Computed values

| crystal | space group | theory | remark | ω_max(Γ) [cm-1] |
|---|---|---|---|---|
| CuAlTeS | Cc, No. 9 | DFT (r2SCAN) | without LO-TO splitting | 413 |
| ordered Ge₀.₂₅Si₀.₇₅O₂ | P3₂21, No. 154 | DFT (r2SCAN) | without LO-TO splitting | 1170 |
| YAg3Ti4O12 | Im-3 | DFT (r2SCAN) | without LO-TO splitting | 742 |
| BaLa₂MnS₅ | I4/mcm, No. 140 | DFT (r2SCAN) | without LO-TO splitting | 375 |
| Zn₂FeTa₂O₈ | C2/c, No. 15 | r2SCAN+U | without LO-TO splitting | 844 |
| Cs₇Cd₃Br₁₃ | I4/mcm, No. 140 | r2SCAN+rVV10 | without LO-TO splitting | 210 |
| FeAl₂ | Fddd, No. 70 | DFT (r2SCAN) | without LO-TO splitting | 494 |
| ordered Hf₀.₅Zr₀.₅C | P4/mmm, No. 123 | DFT (r2SCAN) | without LO-TO splitting | 568 |